Computed values

| Compound | Space group | System | Functional | Surface energy [J/m2] |
|---|---|---|---|---|
| TiNbGe4 | No. 38 | (010) surface plane, 3.7 Å film | DFT (PBE) | 1.41 |